DFT results

| Crystal | Symmetry | System | Method | Remark | Bulk elastic modulus [GPa] |
|---|---|---|---|---|---|
| Mn₃Pd | Pm3̄m | - | SevenNet-l3i5 (machine-learned potential) | not the ground state | 303 |
| MoAg | R3̄m | in the MoCu lattice | PBEsol | - | 382 |
| LiAsF₄ | C2/m | - | PBE+D3(BJ) | - | 24 |
| CoMo₃ | Immm | - | EAM (force field) | not the ground state | 184 |